First-principles data

- adjacent Nb_W–F_Se complex in free-standing monolayer 2H-WSe2: HSE (remark: such sites, shapes and spins missed their lab check) separation between the Nb atom and its closest neighbour, F, for q = -1 2.18 Å, q_Bader(Nb), charge state -1 1.59 e, separation between the F atom and its closest neighbour, W, for q = -1 2.12 Å, q_Bader(F), charge state -1 -0.77 e